Computed values

RPBE//r²SCAN+rVV10 predicts that the removal of one surface atom as GeH2(g) on Ge(110), each top Ge atom capped by one H, after adsorption of 1.5 H nm⁻² (1.36 nm² supercell) (remark: not checked against measurements; a rebuilt layer, which a real surface needn't reach; an upper bound) has an energy cost of removal at the easiest site found, with any ligands abstracted from the surface of 2.90 eV.